According to RPBE//r²SCAN+rVV10, the reaction Zn* + 2 Hhfac(g) → Zn vacancy holding 2 H + Zn(hfac)2(g) at a top Zn atom (originally bonded to 3 O) on bare (101̄0) surface of wurtzite ZnO (periodic surface cell, 1.34 nm² in area) (remark: r2SCAN+rVV10 missed its lab check on which materials etch; a structure isn't fully relaxed) has an overall reaction energy per atom removed of -1.11 eV.
At the ωB97M-V/SMD//B3LYP-D4 level, the intermediate in the aqueous cleavage of the Si-O bond of Si(CH3)3-OSiH3 (a cluster model of a low-k organosilicate) by HO2⁻ (keeping its O-O bond) (3 further explicit waters, etchant at 1 mol/L, associative path; at this point: adduct) shows a Si-O Wiberg bond order (bond to the leaving group) of 0.44, an intrinsic atomic orbital charge on the central Si of 1.50 e and an intrinsic atomic orbital charge on the leaving O of -1.02 e.
According to r²SCAN-D4//ωB97X-D3(BJ), the electron-induced heterolytic cleavage WFCl₃ → WCl₃⁺ + F⁻ in the gas phase (remark: not checked against measurements; a ground state's spin is unsure) has a thermochemical threshold energy at 0 K of 10.03 eV.
At the DFT (r2SCAN) level, a Ga atom (bonded to 4 O; 2.46 Å from the defect) at an O vacancy (charge 0; the missing O was bonded to 1 In and 2 Ga; nearest metals In at 1.6 Å, Ga at 1.6 Å, Ga at 2.5 Å, Ga at 3.3 Å and Ga at 3.6 Å) in a-InGaZnO₄ at a low density of 4.75 g/cm³ (remark: not checked against measurements; a learned potential made the glass; includes a lasting rearrangement of the glass; with the core hole its sign may differ) shows an initial-state Ga 1s binding-energy shift (relative to its element's mean in the defect-free film) of 0.24 eV and an initial-state Ga 1s binding-energy shift (relative to the same atom without the defect) of 0.01 eV.
At the optB86b-vdW on r²SCAN geometries level, Ti diffusing by the vacancy mechanism in RuAl (Pm3̄m) (on the Al sublattice, in a pair with one Al vacancy) (remark: not checked against measurements; the vacancy wasn't relaxed in its final electronic state) shows a solute-vacancy binding energy (positive if they attract) of -0.07 eV.
According to HSE06 ΔSCF on r²SCAN+rVV10 geometries, a C atom (in C6H16HfN2; bonded to 3 H and C; one of 2 alike) of the adsorbed product of the step O-H* + O-Hf(NEtMe)3* → (O)2Hf(NEtMe)2* + HNEtMe (earlier: Hf(NEtMe)4 binds at O-H and loses NEtMe as HNEtMe) on Si(100)-2×1 surface saturated with H–Si–Si–OH dimers, all oriented the same way within a row (coverage = 0.85/nm2) (remark: not checked against measurements; the product may have lower forms) has a core-level C 1s binding-energy shift (relative to C bonded to 3 H and C in gaseous Hf(NEtMe)4) of -0.69 eV.
According to optB88-vdW//rev-vdW-DF2, the reaction Ru(PhEt)(chd)* → Ru(PhEt)* + chd* on Ru(10-15) (PhEt: ethylbenzene, chd: 1,3-cyclohexadiene) (remark: the same calculation in rev-vdW-DF2 missed its lab check; a bond is so stretched that an adsorbate may be little more than its pieces) has an activation barrier from the adsorbed reactant of 0.54 eV.
At the scalar-relativistic r²SCAN level, an isolated pair of neutral Br and Rh atoms (lowest electronic state found, head-on collision, by centre-of-mass energy) (remark: not checked against measurements) shows a distance of closest approach (at 1000 eV) of 0.643 Å and a distance of closest approach (at 3000 eV) of 0.4625 Å.
At the r²SCAN+rVV10 level, zinc blende Al0.75Sc0.25N with Ge on 12.5% of the cation sites and compensating vacancies on 4.17% of the cation sites (stress-free, one quasi-random Al28Sc12Ge6N48 cell) shows an effective coordination number of Al of 3.9, a mean bond length of Al of 1.901 Å, an effective coordination number of Sc of 3.9, a mean bond length of Sc of 2.066 Å, an effective coordination number of Ge of 3.9 and a mean bond length of Ge of 1.871 Å.
According to r²SCAN+rVV10, tetrakis(dimethylamido)hafnium adsorbed on a full inhibitor layer of acetylacetone (enol) (bound by Hacac → C5H7O2* + ½ H2; 2.4 per nm²) on clean platinum (111) surface (1.67 nm² of surface per supercell) (remark: not checked against measurements) has a molecular adsorption energy (negative if bound) of -0.87 eV.
At the transition-state theory on rev-vdW-DF2//r²SCAN+rVV10 level, the reaction [C2H3O2]* + MoOF4 → F* + [C2H3O2]MoOF3* at a full inhibitor layer of acetic acid (bound by AcOH → C2H3O2* + ½ H2; 7.4 per nm²) on clean tungsten (110) surface (cell footprint 1.48 nm², gas pressure set to 10 Pa) (remark: not checked against measurements; a higher saddle may lie on the way; each molecule is taken to wait as the bound ion; from a constrained structure, not a true saddle; the adsorbed precursor is ionized, so this holds only at about one per cell; the product can fall back, so it assumes a further step that takes 1 s; with estimated vibrations) shows a log10 of the net rate per site in s⁻¹, ignoring competing reactions (250 °C) of -18.1, a log10 of the net rate per site in s⁻¹, ignoring competing reactions (400 °C) of -17.1 and a log10 of the net rate per site in s⁻¹, ignoring competing reactions (550 °C) of -16.5.
According to PBE0-D3(BJ), gaseous TaCl5 has a shortest Ta-Cl distance (centre to ligand) of 2.264 Å, a longest Ta-Cl distance (centre to ligand) of 2.313 Å, an intrinsic atomic orbital charge on the central Ta of 1.30 e and a Bader charge on the central Ta of 2.60 e.
According to r²SCAN-D4//ωB97X-D3(BJ), the gas-phase dissociative ionization e⁻ + Fe(chd)(CO)2 → Fe(CO)2 + chd⁺ + 2 e⁻ (chd: 1,3-cyclohexadiene) (remark: not checked against measurements; a ground state's spin is unsure) has a thermochemical threshold energy at 0 K of 10.43 eV.
At the HSE06-D3(BJ) on r²SCAN+rVV10 geometries level, a bilayer of α-In2Se3 (fourfold side down) on α-In2Se3 (fourfold side up) midway between AcBbA BcCaB and AcBbA CaAbC stacking (out-of-plane pressure of 8 GPa, stacking labeled bottom to top, anions in uppercase) (remark: not checked against measurements; a layer's own planes slip at some shifts, so it may keep its form only by symmetry; the stacking is a saddle in r2SCAN+rVV10 once the layers' own planes may shear; sensitive to the layer spacing, which this method didn't relax) shows an energy (enthalpy) relative to AcBbA BcCaB stacking of 111.39 meV per unit cell.
At the rev-vdW-DF2 level, the elementary step *HCl → *Cl + *H on Mo(321) (remark: this method missed its lab check; no saddle, as the path falls straight to the products) shows an energy of the proposed path's top above the adsorbed reactant of 0.00 eV and an energy of the proposed path's top relative to the gas-phase reactant of -0.41 eV.
According to DFT (LDA), wz-GaN with a cation-site Y concentration of 33.3% ((0001) film under +1% biaxial strain, one quasirandom Ga₃₂Y₁₆N₄₈ supercell, lowest of the unconstrained polarization-reversal paths found, 48 f.u. reversed) (remark: not checked against measurements) has a switching barrier of 52.0 meV per formula unit.